{"formula": "rearranged form of bare monoclinic HfO2(001), then modified (O replaced by 2 F: 5.7 per nm²)", "case": "recoil ejection of F from the surface, kick along the outward normal to the F atom, which has 1 F-Hf bond to the surface and is outermost, 1.06 nm² cell at 0 K", "xc": "r2SCAN molecular dynamics", "remark": "not checked against measurements; the fragment may still share charge with the slab where its flight was stopped; from the kinematics of one elastic head-on hit from behind, so not a sputtering threshold", "binary-collision lower limit on the He ion energy needed for the threshold recoil [eV]": 13.6, "binary-collision lower limit on the Ne ion energy needed for the threshold recoil [eV]": 7.83, "binary-collision lower limit on the Ar ion energy needed for the threshold recoil [eV]": 8.95, "binary-collision lower limit on the Kr ion energy needed for the threshold recoil [eV]": 13.0, "binary-collision lower limit on the Xe ion energy needed for the threshold recoil [eV]": 17.7, "threshold incident electron energy E_th for knock-on ejection [keV]": 63.7}
{"formula": "freely suspended single-layer graphene", "case": "recoil ejection of C from the surface, outward kick perpendicular to the surface on the top-layer C that is the highest atom, 3 C-C surface bonds, 3.91 nm² supercell at 0 K", "xc": "r2SCAN molecular dynamics", "remark": "this method missed its lab check on differences between elements' cohesive energies; from the kinematics of one elastic head-on hit from behind, so not a sputtering threshold", "binary-collision lower limit on the He ion energy needed for the threshold recoil [eV]": 27.7, "binary-collision lower limit on the Ne ion energy needed for the threshold recoil [eV]": 22.2, "binary-collision lower limit on the Ar ion energy needed for the threshold recoil [eV]": 29.2, "binary-collision lower limit on the Kr ion energy needed for the threshold recoil [eV]": 47.4, "binary-collision lower limit on the Xe ion energy needed for the threshold recoil [eV]": 67.6, "threshold incident electron energy E_th for knock-on ejection [keV]": 103}